Within transition-state theory on rev-vdW-DF2//r2SCAN+rVV10, the reaction C2H5S2* → C2H4S + SH* at a full inhibitor layer of 1,2-ethanedithiol (bound by ethanedithiol → C2H5S2* + ½ H2; 6.1 per nm²) on Cu (111), bare (in-plane cell area 1.48 nm²) (remark: r2SCAN+rVV10 missed its lab check on layers' densities and losses; its electronic state is in doubt; with estimated vibrations) is found to have an E_a(forward, 250 °C) in the Arrhenius rate law of 1.77 eV, a log10 of the forward rate constant in s⁻¹ at 250 °C of -3.8 and a log10(k_rev/s⁻¹) at 250 °C of 5.1.
The reaction C8H11O3Si* + H* → C8H12O3Si at a full inhibitor layer of trimethoxy(phenyl)silane (bound by SiPh(OMe)3 + H* → SiC8H11O2* + CH4O; 1.8 per nm²) on OH-terminated amorphous Al2O3 (7.2 OH nm⁻²) (in-plane cell area 1.11 nm²) was studied in transition-state theory on HSE06-D3(BJ)//r2SCAN+rVV10 (remark: r2SCAN+rVV10 missed its lab check on layers' densities and losses; one patch of a glass that a learned potential made; the slab has a lower form), where its E_a(forward, 250 °C) in the Arrhenius rate law equals 0.59 eV, its log10 of the forward rate constant in s⁻¹ at 250 °C equals 7.3, its log10(k_rev/s⁻¹) at 250 °C equals 12.8, its E_a for desorption of the gaseous product (Arrhenius, 250 °C) equals 1.46 eV and its base-10 logarithm of the product desorption rate constant in s⁻¹ at 250 °C equals 6.1.
Within transition-state theory on HSE06-D3(BJ)//r2SCAN+rVV10, the reaction C4H9S* → C4H8 + S* + H* at a full inhibitor layer of butanethiol (bound by BuSH + F* → C4H9S* + HF; 4.2 per nm²) on a-HfO2 with 6.7 F/nm² (in-plane cell area 1.19 nm²) (remark: r2SCAN+rVV10 missed its lab check on layers' densities and losses; one patch of a glass that a learned potential made; the slab has a lower form) is found to have an E_a(forward, 250 °C) in the Arrhenius rate law of 2.29 eV, a log10 of the forward rate constant in s⁻¹ at 250 °C of -8.9, a log10(k_rev/s⁻¹) at 250 °C of 0.7, an E_a for desorption of the gaseous product (Arrhenius, 250 °C) of 0.50 eV and a base-10 logarithm of the product desorption rate constant in s⁻¹ at 250 °C of 11.5.
The reaction C2H5S* → C2H4 + SH* at a full inhibitor layer of diethyl disulfide (bound by Et2S2 → 2 C2H5S*; 2.8 per nm²) on bare (100) face of TiN (in-plane cell area 1.78 nm²) was studied in transition-state theory on rev-vdW-DF2//r2SCAN+rVV10 (remark: r2SCAN+rVV10 missed its lab check on layers' densities and losses; a lower path may exist; with estimated vibrations), where its E_a(forward, 250 °C) in the Arrhenius rate law equals 1.88 eV, its log10 of the forward rate constant in s⁻¹ at 250 °C equals -3.7 and its log10(k_rev/s⁻¹) at 250 °C equals 3.6.
The reaction C3H4F3S* → C3H4F3* + S* at a full inhibitor layer of CF3C2H4SH (bound by CF3C2H4SH → C3H4SF3* + ½ H2; 6.1 per nm²) on W (110), bare (in-plane cell area 1.48 nm²) was studied in transition-state theory on r2SCAN+rVV10 (remark: this method missed its lab check on layers' densities and losses; the top and products are at different molecules of the layer; with estimated vibrations), where its E_a(forward, 250 °C) in the Arrhenius rate law equals 0.48 eV, its log10(A/s⁻¹) for the forward reaction at 250 °C equals 13.0, its log10 of the forward rate constant in s⁻¹ at 250 °C equals 8.4 and its log10 of the forward rate per site in s⁻¹ at 250 °C, ignoring the reverse reaction equals 8.4.
Within transition-state theory on optB88-vdW//r2SCAN+rVV10, the reaction C5H15N2Si* → CH3* + C4H12N2Si* at a full inhibitor layer of tris(dimethylamino)(methyl)silane (bound by SiMe(NMe2)3 → SiC5H15N2* + C2H6N*; 1.3 per nm²) on bare Mo(110) (1.54 nm² cell) (remark: r2SCAN+rVV10 missed its lab check on layers' densities and losses; a higher saddle may lie on the way; with estimated vibrations) is found to have an E_a(forward, 250 °C) in the Arrhenius rate law of 0.82 eV, a log10 of the forward rate constant in s⁻¹ at 250 °C of 4.7 and a log10 of the forward rate per site in s⁻¹ at 250 °C, ignoring the reverse reaction of 4.7.
Within transition-state theory on optB88-vdW//r2SCAN+rVV10, the reaction C3H8ClSi* → CH2* + C2H6ClSi* at a full inhibitor layer of chlorotrimethylsilane (bound by SiMe3Cl → SiC3H8Cl* + ½ H2; 2.5 per nm²) on Ru (0001), bare (in-plane cell area 1.57 nm²) (remark: r2SCAN+rVV10 missed its lab check on layers' densities and losses; some of the layer's molecules broke further as it was packed; with estimated vibrations) is found to have an E_a(forward, 250 °C) in the Arrhenius rate law of 0.05 eV, a log10 of the forward rate constant in s⁻¹ at 250 °C of 11.9 and a log10 of the forward rate per site in s⁻¹ at 250 °C, ignoring the reverse reaction of 11.8.
Within transition-state theory on rev-vdW-DF2//r2SCAN+rVV10, the reaction C4H12NOSi* + H* → C4H13NOSi at a full inhibitor layer of bis(dimethylamino)dimethylsilane (bound by SiMe2(NMe2)2 + H* → SiC4H12N* + C2H7N; 2.8 per nm²) on wurtzite-type CoO(0001) surface with a bridging OH coverage of 5.7 nm⁻² (model of the native oxide of Co) (in-plane cell area 1.40 nm²) (remark: r2SCAN+rVV10 missed its lab check on layers' densities and losses; the saddle may be that of another motion; this method nearly closes the oxide's gap) is found to have an E_a(forward, 250 °C) in the Arrhenius rate law of 1.26 eV, a log10 of the forward rate constant in s⁻¹ at 250 °C of 1.7 and a log10(k_rev/s⁻¹) at 250 °C of 11.0.
Within transition-state theory on rev-vdW-DF2//r2SCAN+rVV10, the reaction C5H14NSi* → CH3* + C4H11NSi* at a full inhibitor layer of (dimethylamino)trimethylsilane (bound by SiMe3(NMe2) → SiC5H14N* + ½ H2; 2.0 per nm²) on bare Co(0001) (1.47 nm² cell) (remark: r2SCAN+rVV10 missed its lab check on layers' densities and losses; with estimated vibrations) is found to have an E_a(forward, 250 °C) in the Arrhenius rate law of 0.89 eV, a log10 of the forward rate constant in s⁻¹ at 250 °C of 3.9 and a log10 of the forward rate per site in s⁻¹ at 250 °C, ignoring the reverse reaction of 3.9.
Within transition-state theory on optB88-vdW//r2SCAN+rVV10, the reaction C4H12NOSi* + H* → C4H13NOSi at a full inhibitor layer of bis(dimethylamino)dimethylsilane (bound by SiMe2(NMe2)2 + H* → SiC4H12N* + C2H7N; 1.9 per nm²) on disordered RuO2 layer on Ru(0001), with 3.8 OH per nm² (a model of ruthenium's native oxide) (1.57 nm² cell) (remark: r2SCAN+rVV10 missed its lab check on layers' densities and losses; its electronic state is in doubt; one patch of a glass that a learned potential made) is found to have an E_a(forward, 250 °C) in the Arrhenius rate law of 0.36 eV, a log10 of the forward rate constant in s⁻¹ at 250 °C of 8.0, a log10(k_rev/s⁻¹) at 250 °C of 12.8, an E_a for desorption of the gaseous product (Arrhenius, 250 °C) of 1.66 eV and a base-10 logarithm of the product desorption rate constant in s⁻¹ at 250 °C of 5.4.
Within transition-state theory on r2SCAN+rVV10, the reaction C5H14NSi* → CH3* + C4H11NSi* at a full inhibitor layer of (dimethylamino)trimethylsilane (bound by SiMe3(NMe2) → SiC5H14N* + H*; 2.7 per nm²) on bare CoSi2(111), ending in a Si-Co-Si trilayer (1.10 nm² cell) (remark: this method missed its lab check on layers' densities and losses; with estimated vibrations) is found to have an E_a(forward, 250 °C) in the Arrhenius rate law of 2.47 eV, a log10(A/s⁻¹) for the forward reaction at 250 °C of 12.9 and a log10 of the forward rate constant in s⁻¹ at 250 °C of -10.9.